Task: estimate the DD-PBE0 on HSE06 geometries result for Al-site Cr in AlN (charge +1, spin 1, about C3v symmetry, nucleus: Cr with 4 N at 1.86 to 1.89 Å, part of the defect and with the most spin) (remark: transition-metal guests' couplings missed their lab check; the orbital term is left out, and may be large).
Answer: ⁵³Cr isotropic HFCC a<sub>iso</sub> 19.7 MHz and anisotropic hyperfine constant b of ⁵³Cr (A∥ = a + 2b) -2.54 MHz